DFT results

crystal & space group & theory & incompressibility [GPa] \\
\hline
AuTh$_{2}$Nb$_{3}$O$_{12}$ & C2/c & r2SCAN & 114 \\
Na$_{2}$Zn$_{3}$O$_{4}$ & C2/c & r2SCAN & 74 \\
Sc5Ti3N8 & R-3m & r2SCAN & 243 \\
Ti$_{4}$Fe$_{7}$Si & P$\bar{3}$m1 & r2SCAN & 141 \\
NiV2O6 & C2/m & r2SCAN+U & 65 \\
calcium peroxide & C2/c & r2SCAN+rVV10 & 102 \\
AcInO$_{3}$ & P6$_{3}$cm & r2SCAN & 128 \\
Li2PtSi3 & P63/mmc & r2SCAN & 116 \\